DFT results

With r2SCAN, we obtain for Ba2LaCu3O7 (Pmmm) (+2% biaxial strain in the (001) plane) (remark: doubtful) a strain energy of 8.424 meV/atom.
Calculations on AlGa2As3 (#156) (+2.4% biaxial strain in the (0001) plane) with PBE yield a strain energy of 11.22 meV/atom and a mean biaxial stress (tension positive) of 3.156 GPa.
With optB88-vdW, we obtain for Ga3InP3Sb (#25) (-1.2% uniaxial strain along [100]) a strain energy of 1.100 meV/atom and a longitudinal stress in uniaxial tension (+) or compression (−) of -1.167 GPa.
With PET-OMAD-S+D3(BJ) (machine-learned potential), we obtain for CsBa2AsBr2 (P-6m2) (-1.5% biaxial strain in the (0001) plane) a strain energy of 2.578 meV/atom and a mean biaxial stress (tension positive) of -0.734 GPa.
With PBE, we obtain for ZrHfGe4Si2O16 (#12) (-2.25% biaxial strain in the (001) plane) (remark: doubtful: it includes the strain energy of another functional's geometry) a strain energy of 22.43 meV/atom.
Calculations on Ni3CoSi8 (#65) (+4.5% shear strain between [100] and [001]) with MACE-MPA-0 (machine-learned potential) yield a strain energy of 3.500 meV/atom and a shearing stress (τ) of 1.884 GPa.
With rigid-ion Morse (force field), we obtain for Zr2SrBaO6 (#38) (-1% biaxial strain in the (001) plane) (remark: doubtful) a strain energy of 3.185 meV/atom and a mean biaxial stress (tension positive) of -3.562 GPa.
With CHGNet 0.3.0 (machine-learned potential), we obtain for Si2CGe (#8) (-2% biaxial strain in the (001) plane) (remark: doubtful: it relaxed to a cell whose proportions differ from the given one's by over 8%) a strain energy of 6.471 meV/atom and a mean biaxial stress (tension positive) of -3.546 GPa.